Crystal & Space group & Case & Functional & Remark & Volume [Å³/atom] \\
\hline
ZrCu & No. 8 & biaxial ε$_{∥}$ = -2%, (010) plane & EAM (force field) & doubtful: it relaxed to a cell whose proportions differ from the given one's by over 8% & 17.7 \\